- Zr₃C₂S (P6₃/mmc): HISS density of states within about 0.4 eV of the Fermi level 0.167 states/eV per atom
- CuSO4 (P-42c), neutral O interstitial, 24-atom cell: r2SCAN density of states within about 0.4 eV of the Fermi level 0.030 states/eV per atom, spin polarisation near the Fermi level -77.85 %, net spin moment of the cell 4 μB, largest spin moment on one atom 0.679 μB
- VPd₉Zn₂ (P4/mmm), neutral Zn vacancy, cell size N_atoms = 48: PBEsol density of states within about 0.4 eV of the Fermi level 0.924 states/eV per atom
- Y₂Cu₂GeSn (P3m1), neutral Y vacancy (site 1 of 2), cell size N_atoms = 24: r2SCAN density of states within about 0.4 eV of the Fermi level 0.352 states/eV per atom
- In₃Ga₃PSb₅ (Pmm2): PBEsol density of states within about 0.4 eV of the Fermi level 0.061 states/eV per atom
- LaAgCuGe2 (I-4m2), neutral La vacancy, 25-atom cell: r2SCAN density of states within about 0.4 eV of the Fermi level 0.328 states/eV per atom
- AuAs2F12 (P-1): HSE06+D3(BJ) density of states within about 0.4 eV of the Fermi level 0.165 states/eV per atom
- Ag₂GaS₃ (Cc), As on the S site (site 3 of 3), 1 out of 24: r²SCAN+D4 density of states within about 0.4 eV of the Fermi level 0.512 states/eV per atom
- AgRhF5 (C2/c), neutral F vacancy (site 2 of 3), 28-atom cell: r²SCAN+rVV10 density of states within about 0.4 eV of the Fermi level 0.482 states/eV per atom, spin polarisation near the Fermi level -53.61 %, net spin moment of the cell 2.985 μB, largest spin moment on one atom 0.430 μB
- W₂MoVS₈ (Imm2), P on the S site (site 3 of 4), 1 out of 16: r²SCAN+D3(BJ) density of states within about 0.4 eV of the Fermi level 0.390 states/eV per atom
- D024 TiPd3 (P63/mmc): HSE06 density of states within about 0.4 eV of the Fermi level 0.256 states/eV per atom
- A15 Nb₃Si, Sn on the Nb site, 1 out of 24: HISS density of states within about 0.4 eV of the Fermi level 0.584 states/eV per atom
- K2AuBr4 (P4/mmm), neutral K vacancy, 28-atom cell: PBEsol density of states within about 0.4 eV of the Fermi level 0.294 states/eV per atom
- RhPt3Sb8 (R-3): PBEsol (remark: doubtful) density of states within about 0.4 eV of the Fermi level 0.389 states/eV per atom
- Ru3PtGa4 (R-3m): r²SCAN+SOC density of states within about 0.4 eV of the Fermi level 0.342 states/eV per atom
- YLuHf₄C₃N₃ (P2/m): r2SCAN density of states within about 0.4 eV of the Fermi level 0.146 states/eV per atom, energy of mixing from Y2Hf4C3N3 and Lu2Hf4C3N3 in the P2/m structure 11.04 meV/atom
- RaCoTeO₆ (P312): mBEEF density of states within about 0.4 eV of the Fermi level 0.330 states/eV per atom, spin polarisation near the Fermi level -91.84 %, largest spin moment on one atom 0.616 μB
- Zr₃PtRhPdAlIn₂ (Pm): PBEsol density of states within about 0.4 eV of the Fermi level 0.404 states/eV per atom, shear modulus (Hill average) 68.67 GPa, Young's modulus (Hill average) 178.4 GPa, highest zone-centre vibration of the computed cell 325.9 cm⁻¹, Poisson's ratio (Hill average) 0.299, longitudinal speed of sound in a polycrystal 5.040 km/s
- L12 TiPt₃ (Pm3̄m), Ba on the Ti site, 1 out of 8: LDA+U (remark: doubtful) density of states within about 0.4 eV of the Fermi level 0.471 states/eV per atom
- Ga3BN2P2 (P3m1), neutral B vacancy, 32-atom cell: LDA density of states within about 0.4 eV of the Fermi level 0.128 states/eV per atom
- CaC2-type yttrium dicarbide, P on the C site, 1 out of 16: OFR2 density of states within about 0.4 eV of the Fermi level 0.260 states/eV per atom
- Pt₁₀NiPd (Cm): r2SCAN density of states within about 0.4 eV of the Fermi level 1.312 states/eV per atom, spin polarisation near the Fermi level -10.73 %, largest spin moment on one atom 1.271 μB
- Zr4NiGe (I422), Sb substituting for Ge, 1 in 4: r²SCAN+SOC density of states within about 0.4 eV of the Fermi level 1.062 states/eV per atom
- copper(I) phosphide (P6₃cm): PBEsol density of states within about 0.4 eV of the Fermi level 0.163 states/eV per atom
- Pt₉InSn₂ (P4/mmm), neutral Sn vacancy, cell size N_atoms = 24: PBEsol density of states within about 0.4 eV of the Fermi level 0.661 states/eV per atom
- Rh₄Cu₅ (I4/mmm), Ni on the Cu site (next to 4 Cu and 8 Rh), 1 out of 15: PBEsol density of states within about 0.4 eV of the Fermi level 1.142 states/eV per atom
- Ba2ZnAl7 (P-4m2): r²SCAN+D3(BJ)+SOC density of states within about 0.4 eV of the Fermi level 0.275 states/eV per atom
- FeCo₄Ga₃ (R3̄m), neutral Co vacancy (14-fold site), cell size N_atoms = 32: PBEsol density of states within about 0.4 eV of the Fermi level 0.609 states/eV per atom, spin polarisation near the Fermi level -4.18 %, net spin moment of the cell 20 μB, largest spin moment on one atom 2.777 μB
- TiAl3-type VPt₃: HSE06 density of states within about 0.4 eV of the Fermi level 0.594 states/eV per atom, spin polarisation near the Fermi level 41.11 %, largest spin moment on one atom 1.881 μB; vs experiment: VPt3 (phase not stated): ordered moment 1 μB (for V, 1.7 K, atomically ordered)
- Pd7Cu3 (C2/m): HISS density of states within about 0.4 eV of the Fermi level 0.539 states/eV per atom
- Ca₂MgCu₂ (P3̄m1), neutral Ca vacancy, cell size N_atoms = 30: PBEsol density of states within about 0.4 eV of the Fermi level 0.648 states/eV per atom
- Ir₂Rh₉Co (P4/mmm), neutral Ir vacancy, cell size N_atoms = 48: r2SCAN (remark: not the ground state) density of states within about 0.4 eV of the Fermi level 1.152 states/eV per atom, spin polarisation near the Fermi level -0.64 %, net spin moment of the cell 12.56 μB, largest spin moment on one atom 2.269 μB